Task: estimate the optB88-vdW//rev-vdW-DF2 result for the reaction cyclo[CCHCHCHCHCH]* → CHCHCHCHCCH* on Mo(111) (remark: not checked against measurements).
Answer: reaction energy (each species adsorbed separately) -0.41 eV

Task: estimate the HSE06 on r2SCAN+rVV10 geometries result for scandium-doped tetragonal ZrO<sub>2</sub> (space group P42/nmc) with Sc on 6.25% of its cation sites and compensating vacancies on 1.56% of its O sites (clamped to the polar phase's (111) plane at +3% biaxial strain, in its own lowest orientation, one quasi-random Zr30Sc2O63 cell) (remark: not checked against measurements; the tetragonal cell is distorted, and is tetragonal only on average).
Answer: computed band gap (counting any defect levels) 5.34 eV